## PaHTeS (R3m)
r2SCAN+rVV10 results
formation energy from the elements: -1.19 eV/atom

## K2SnCl4F2 (C2/m)
r2SCAN+rVV10 results
formation energy from the elements: -2.19 eV/atom

## LaIrPdSn2 (P4/nmm)
DFT-r2SCAN results
formation energy from the elements: -0.76 eV/atom

## Ta4MnNi (I422)
DFT-r2SCAN results
formation energy from the elements: -0.09 eV/atom

## EuBS3O12 (C2/c)
DFT-r2SCAN results
formation energy from the elements: -1.89 eV/atom

## erbium manganite (Pnma)
r2SCAN+U results
formation energy from the elements: -3.08 eV/atom

## Ba4Ti11O26 (P1)
DFT-r2SCAN results
formation energy from the elements: -3.37 eV/atom

## BaCeCuTeSe2 (Cmcm)
r2SCAN+rVV10 results
formation energy from the elements: -1.69 eV/atom

## Cs3(BF4)F2 (Cmc21)
DFT-r2SCAN results
formation energy from the elements: -3.04 eV/atom

## Ra3Sc2AmO9 (P-3m1)
DFT-r2SCAN results
formation energy from the elements: -3.12 eV/atom

## Li2GdTmF8 (I-4)
DFT-r2SCAN results
formation energy from the elements: -4.05 eV/atom

## NbNiRuGa (I-4m2)
DFT-r2SCAN results
formation energy from the elements: -0.40 eV/atom

## FePt2Zn (Pmmm)
DFT-r2SCAN results
formation energy from the elements: -0.47 eV/atom

## Cu4Au3Al (Immm)
DFT-r2SCAN results
formation energy from the elements: -0.14 eV/atom

## Mg16AuZn12 (Cm)
DFT-r2SCAN results
formation energy from the elements: -0.12 eV/atom

## Ac2HfO2N2 (I4/mmm)
DFT-r2SCAN results
formation energy from the elements: -2.59 eV/atom